Compound; System; Theory; Remark; ⁷¹Ga QCC (C_Q) [MHz]; ηQ
amorphous InGaZnO4 (a-InGaZnO4); "Ga atom (bonded to 4 O; 3.16 Å from the defect) at an O vacancy holding one H (charge +1; as H on metal; the missing O was bonded to 3 In and 1 Ga; nearest metals In at 1.9 Å, In at 2.1 Å, Ga at 2.4 Å, In at 2.4 Å and Ga at 3.3 Å)"; r2SCAN; "such values missed their lab check; a learned potential made the glass; includes a lasting rearrangement of the glass; the sign means little, as η is near 1"; 22.1; 0.93